Within GAM, 2H delafossite AlAgO2 (+1.5% (11-20) biaxial strain, out-of-plane dimension fixed) is found to have a ΔE vs. the undeformed cell of 5.599 meV per atom and an average in-plane stress (σxx + σyy)/2 (tensile > 0) of 5.054 GPa.